Calculated properties

DFT-HSE06 predicts that TlP2N3F2 (P321) has a calculated E$_{gap}$ of 5.64 eV.
DFT-HSE06 gives CaPa$_2$N$_4$ (Cmcm, No. 63) a calculated E$_g$ (direct) of 1.91 eV and a calculated band gap with SOC of 1.72 eV.
DFT-r2SCAN predicts that CaMgBeN$_2$ (I4mm, No. 107) has a formation energy of -0.95 eV per atom.
PBEsol with the coupling to phonons predicts that LiBa2Cd (Fm-3m) has a linear specific heat coefficient of 14.72 mJ/(mol K²).
DFT-r2SCAN gives YZrSb (I4/mmm, No. 139) a hyperbolic window width ΔE of 0.00 eV, a minimum plasma frequency over polarization directions of 2.50 eV and a LSPR quality factor −ε′/ε″ (λ = 532 nm) of 0.00.
DFT-r2SCAN predicts that LaScSi$_2$H$_2$ (Amm2, No. 38) has a volume of 15.5 A^3/atom.
r2SCAN+D4 predicts that NbS2Cl2 (P-1) (temperature: 300) has a largest principal value of the lattice thermal conductivity tensor at 300 K from r²SCAN with van der Waals interactions of 12.1 W/(m·K), a κ$_L$,max/κ$_L$,min (r2SCAN+vdW, 300 K) of 11.3, an isotope-pure κ$_{ph}$ at T = 300 K, averaged over directions (BTE, r2SCAN) of 7.08 W/(m·K), a mode-averaged phonon linewidth normalized by frequency at 300 K in r2SCAN with van der Waals corrections of 1.0 %, a Γ$_{4ph}$/Γ$_{total}$ of heat-carrying phonons at 300 K (r2SCAN, BTE) of 5 % and a thermal-conductivity-weighted median phonon mean free path at 300 K from r2SCAN BTE calculations of 55.0 nm.
DFT-r2SCAN gives Cu$_2$Sn$_3$S$_7$ (P6$_3$, No. 173) a net spin moment of 0.00 μ_B/atom.
r2SCAN+rVV10 gives BaLaBi (I4/mmm, No. 139) (remark: the magnetic order is undecided) a net spin moment of 0.28 μ_B/atom.
r2SCAN+rVV10 predicts that Rb$_2$PdTe$_2$ (Immm, No. 71) (remark: without LO-TO splitting) has a top zone-centre optical mode of 196 cm-1.
phonons alone in PBEsol, at 300 K predicts that Tb$_3$InN (Pm$\bar{3}$m, No. 221) has an electron λ$_{mfp}$(300 K) of 10.3 nm.
DFT-r2SCAN gives KLuZrSe4 (P2/m) a volume of 30.6 A^3/atom.
r2SCAN+rVV10 predicts that Cs$_4$BaAs$_2$ (P4$_2$/mcm, No. 132) has a m$_e$* of 0.27 m0.
r2SCAN+rVV10 gives Y$_2$C$_2$S (C2/m, No. 12) a ρ of 4.63 g/cm^3, an energy relative to competing phases of 5 meV per atom, an E$_{coh}$ of 6.69 eV per atom and a density of states at the Fermi level of 0.25 per eV per atom.
r2SCAN+rVV10 predicts that NaTe (Cmcm, No. 63) has an energy relative to competing phases of 72 meV per atom.
DFT-r2SCAN predicts that ordered In$_{0.5}$Ga$_{0.25}$Al$_{0.25}$P (I$\bar{4}$, No. 82) has an electronic dielectric constant of 8.95, a frequency of the lowest Γ-point optical mode of 84 cm-1 and a maximum zone-center phonon frequency with LO-TO splitting of 451 cm-1.